- C8H7NdO9 (P-1), (010) surface, ending in Nd over HO3, from the bulk band edges: HSE06 hybrid DFT (remark: 4f levels left out) ionization potential (IP) 6.8 eV
- monoclinic CoC₂O₄·2H₂O, (100) surface, terminated by H over O, from the bulk band edges: HSE06 hybrid DFT ionization potential (IP) 6.1 eV